Calculated properties

## zinc-blende GaP (F-43m), Si on Ga's site next to a vacancy of Ga, charge -1, spin 1/2, about C1 symmetry, nucleus: P with 3 Ga at 2.32 to 2.34 Å, 3.6 Å from the atom with the most spin
PBEsol on HSE06 geometries results
∫(ρ↑ − ρ↓) dV over the atom's Voronoi cell: 0.098 electrons

## aluminum nitride, defect pair of Sc at the Al position and Sc at the Al position (Sc(Al)–Sc(Al)), most favourable atomic arrangement for each defect charge
DD-r²SCAN results
remark: not checked against measurements
relaxation volume in charge state -1 with the Fermi level at the valence band maximum: 16.6 Å³
relaxation volume ΔV_rel of the -1 charge state, Fermi energy at the conduction band edge: 9.6 Å³
slope of defect formation energy vs. (001) biaxial tensile strain, charge state -1, Fermi level at VBM: -477 meV/%
strain sensitivity of the defect formation energy under [100] uniaxial tensile stress, signed minimum over orientations (q = -1, Fermi level at VBM): -179 meV/%
maximum strain derivative of the defect formation energy over orientations, uniaxial tension along [100], charge state -1, Fermi level at the VBM: -152 meV/%

## monoclinic zirconia, defect pair of Ga at the Zr position and Nb at the Zr position (Ga(Zr)–Nb(Zr)), charge +1, spin 1/2, about C1 symmetry, nucleus: O with 1 Ga at 1.91 Å and 2 Zr at 2.04 to 2.15 Å, 2.74 Å from the atom with the most spin
HSE06 hybrid DFT results
remark: a lower, rearranged state exists
spin-up minus spin-down p occupation in the atom's PAW sphere: 0.018 electrons

## hydrogenated amorphous silicon carbide (SiC:H) with 42% H (modelled as Si40C44H60), reaction Si-H + CH3OH → Si-OCH3 + H2 of one molecule with one Si-H bond, at one 1.49 Å bond picked as typical, with the attacked Si bonded to 1 H and 3 C, and the leaving H to 1 Si
r²SCAN+rVV10 results
remark: the glass is a bond-switching model
zero-point contribution to the precursor-state energy (referenced to the gas-phase molecule and pristine glass): 0.09 eV
ZPE of the transition state minus that of the free gas and the empty glass: -0.04 eV
zero-point energy correction to the energy of reaction (from the gas-phase molecule and the empty glass, with the by-product released as free gas): -0.14 eV

## gaseous NbCl5(PMe3), name: pentachloro(trimethylphosphine)niobium
ωB97M-V//ωB97X-D3(BJ) results
Nb(4d) character of the attached electron's orbital at the anion's equilibrium geometry: 69 %
Cl(3p) character of the attached electron's orbital at the anion's equilibrium geometry: 25 %
proportion of the added electron's orbital lying outside the occupied shells of the free atoms at the optimized anion geometry: 5 %
√⟨r²⟩ of the excess-electron orbital at the anion's equilibrium structure: 1.7 Å

## the gas-phase abstraction Al(CH3CH(CH3)O)(CH3)2 + Cl → Al(CH3CH(CH2)O)(CH3)2 + HCl
ωB97X-D3(BJ) results
reaction entropy ΔSr (298 K, 1 bar): 22.0 J/(mol K)
ZPE contribution to the enthalpy of reaction: -21.1 kJ/mol

## triniobium aluminide (Pm-3n), isolated 1.5 nm thick (100) slab, 11 atomic planes, Al/Nb termination top and bottom, 300 K, I ∥ less conductive in-plane <100> axis
r2SCAN meta-GGA results
remark: not checked against measurements; magnetic here, unlike the bulk, perhaps spuriously; functionals differ widely on its moments
ballistic conductance divided by width (Gb/W): 7.05 G₀/nm
area-normalized ballistic conductance: 0.365 ×10¹⁵ S/m²
ballistic conductance per unit area relative to bulk: 0.379
electrical conductivity normalized to the bulk value for the same constant relaxation time: 0.198
majority-spin fraction of the ballistic conductance: 49 %

## HfZrO4 (Pc), Al on Hf's site next to Ti on Hf's site, polar orthorhombic phase, Hf and Zr in alternate (001) planes, charge 0, spin 1/2, about C1 symmetry, nucleus: O with 1 Ti at 1.84 Å, 1 Zr at 2.26 Å and 1 Hf at 2.37 Å, 2.77 Å from the atom with the most spin
HSE06 hybrid DFT results
remark: a lower, rearranged state exists
¹⁷O HFC principal value Aii (lowest in magnitude): -1.24 MHz
¹⁷O principal hyperfine coupling constant (middle by magnitude): -1.42 MHz
¹⁷O A-tensor eigenvalue of largest magnitude: -18.5 MHz
core contribution to the ¹⁷O Fermi contact term: 4.80 MHz

## interstitial O near the interface of amorphous HfO2 on amorphous InGaZnO4, 5.5 Å into the amorphous HfO2 from interface 2, bonded to 2 Hf + 1 O at charge +2, bonded to 3 Hf at charge -2
r2SCAN meta-GGA results
remark: one site in one model; a metastable level in HSE06; the glass itself may hold the carrier; the defect moves or rebonds away from this site; its depth differs with its charge; the same calculation in HSE06 missed its lab check
(+2/+1) charge transition level above the a-InGaZnO4 VBM: 0.45 eV
(+1/0) charge transition level above the a-InGaZnO4 VBM: 0.28 eV
(0/-1) charge transition level above the a-InGaZnO4 VBM: 1.37 eV

## A-type lanthanum oxide, defect pair of Hf at the La position and interstitial O (Hf(La)–O(i)), charge +2, spin 1/2, about C1 symmetry, nucleus: La with 7 O at 2.35 to 2.75 Å, 2.75 Å from the atom with the most spin
DD-PBE0 on HSE06 geometries results
∫(ρ↑ − ρ↓) dV over the atom's Voronoi cell: -0.009 electrons

## ZnSnO3 in the amorphous state, reaction Sn-O + H2 → Sn-H + H-O of one molecule with one Sn-O bond, min. found across such bonds
PBE0-D3(BJ) on r²SCAN+rVV10 geometries results
remark: the same calculation in r2SCAN+rVV10 missed its lab check on reaction energies; a learned potential made the glass; the search is unsure in glasses with a metal; reducing the cations instead may be far more favourable; the attacked bond doesn't fully break
reaction energy ΔE referenced to the isolated molecule and the bare glass, negative if favorable: 0.03 eV

## reaction SiH2SiH2* → 2 SiH2* on Ni-terminated δ-Ni2Si(100) (axes b < a < c) precovered with 13.4 Si per nm², surface cell area 1.05 nm²
RPBE//rev-vdW-DF2 results
remark: the barrier may be too high, as the path starts above the reactants' lowest state; the saddle has no imaginary mode on a rigid slab
reverse barrier height, Eb,rev, from products at infinite separation on the surface: 1.10 eV
ΔEa,app (covered − clean), with gas-phase reference states: 1.81 eV

## reaction Ta(N(CH3)2)5(NH2)* + H* → Ta(N(CH3)2)4(NH2)* + HN(CH3)2* on N-terminated ε-TaN(10-11)
optB88-vdW//rev-vdW-DF2 results
remark: this method puts whole depositions too far uphill
reaction energy at infinite separation of the adsorbed species: -1.62 eV

## zinc-blende AlAs (F-43m), Si on Al's site next to Si on Al's site, in its lowest form at each charge
r2SCAN meta-GGA results
remark: the pair may not be bound; not checked against measurements
relaxation volume in charge state +2 with the Fermi level at the valence band maximum: -7.0 Å³
relaxation volume ΔV_rel of the +2 charge state, Fermi energy at the conduction band edge: -13.3 Å³
lowest (most negative or least positive) strain derivative of the formation energy among defect orientations, (001) biaxial tension, charge state +2, Fermi level at the valence band maximum: 33 meV/%
max. slope of formation energy vs. (001) biaxial tensile strain across orientational variants of the defect, q = +2, EF = VBM: 38 meV/%
strain sensitivity of the defect formation energy under [110] uniaxial tensile stress, signed minimum over orientations (q = +2, Fermi level at VBM): 16 meV/%
maximum strain derivative of the defect formation energy over orientations, uniaxial tension along [110], charge state +2, Fermi level at the VBM: 20 meV/%

## gaseous Ta(CH3O)(CH3)3Cl
ωB97X-D3(BJ) results
dipole moment μ: 4.39 D

## second intermediate in the aqueous cleavage of the Si-N bond of Si(NHSiH3)2F-NHSiH3 (a cluster model of silicon nitride) by acid hydrolysis with H3O⁺, 3 further explicit waters, etchant at 1 mol/L, associative path; at this point: adduct
B3LYP-D4/C-PCM results
angle between the newly formed bond and the leaving-group bond: 89 degrees

## SiGe (F-43m) with Mn on 3.12% of the Ge sites (7.3×10²⁰ cm⁻³), ordered alloy, periodic array of neutral dopants, at the undoped r2SCAN lattice, no spin-orbit coupling
TASK on r²SCAN geometries results
remark: not checked against measurements; its carriers are neither clearly free nor bound
ΔE_CBM (doped minus undoped, host cores aligned): 0.035 eV
unfolded spectral weight of the conduction band minimum: 86 %
CBM weight on Mn: 12 %
conduction-band-edge spin splitting ΔEc (minority − majority): -0.144 eV

## bixbyite In2O3 (Ia-3), N on O's site next to a vacancy of In, charge +1, spin 1/2, on the In site with 6 O at a mean 2.19 Å, about C1 symmetry, nucleus: In with 6 O at 2.15 to 2.33 Å, 3.49 Å from the atom with the most spin
r²SCAN on HSE06 geometries results
remark: this charge is never the stable one
indium-115 quadrupole coupling constant eQV_zz/h: 181 MHz
∫(ρ↑ − ρ↓) dV over the atom's Voronoi cell: 0.003 electrons

## NbOI2-type monolayer NbOI2, +1% equibiaxial strain, uniform 180° polarization switching, no cell relaxation
r²SCAN+rVV10 results
remark: not checked against measurements
switching barrier: 34.08 meV per 8-atom cell

## reaction Al(N(CH3)2)3I* → Al(N(CH3)2)2I* + N(CH3)2* on Al/Cu-terminated η2-CuAl(001) (axes b < c < a)
r²SCAN+rVV10//rev-vdW-DF2 results
remark: the same calculation in rev-vdW-DF2 missed its lab check; DFT didn't follow the whole path
transition-state energy relative to the adsorbed reactant: 0.96 eV

## bare TiN(100) slab, one impact of a neutral 50 eV Ar atom, at normal incidence, lateral offsets 1.08 Å from N at the top and 1.12 Å from Ti 0.2 Å down from the top, surface at 0 K, at F_max on the projectile
r²SCAN molecular dynamics results
remark: one trajectory, not a mean
force on the incident particle: 47.9 eV/Å
distance r from the incident particle to the nearest Ti atom: 1.51 Å
depth of the projectile relative to the highest host atom (positive below, negative above): -0.70 Å
projectile's kinetic energy: 20.91 eV

## interstitial O near the interface of amorphous HfO2 on amorphous In2O3, 0.3 Å into the amorphous HfO2 from interface 2, bonded to 1 Hf + 2 O at charge +2, bonded to 3 Hf at charge -2
r2SCAN meta-GGA results
remark: one site in one model; one charge is only metastable; the glass itself may hold the carrier; the same calculation in HSE06 missed its lab check
(+1/0) charge transition level above the a-In2O3 VBM: -0.26 eV

## Zr substituting for one Ru atom at a depth of 4.2 Å in Al/Ru-terminated RuAl(110)
RPBE on rescaled rev-vdW-DF2 geometries results
remark: the same calculation in rev-vdW-DF2 missed its lab check on pure metals
Zr-for-Ru substitution energy vs. solid zirconium and ruthenium: 0.32 eV

## amorphous indium gallium zinc oxide with an atomic ratio of In:Ga:Zn = 10:1:1, Zn atom (bonded to 4 O; 3.67 Å from the defect) at an O vacancy holding one H (charge +1; as H on metal; the missing O was bonded to 2 In and 1 Ga; nearest metals Ga at 2.0 Å, In at 2.3 Å, In at 2.7 Å, Zn at 3.7 Å and Ga at 3.8 Å)
r2SCAN meta-GGA results
remark: not checked against measurements; a learned potential made the glass; without the cell's charged background, about 0.2 eV higher per unit of positive charge; with the core hole its sign may differ
Zn 1s BE shift (initial state only) vs. mean Zn BE of the defect-free film: 0.28 eV
change in the atom's initial-state Zn 1s binding energy on introducing the defect: -0.06 eV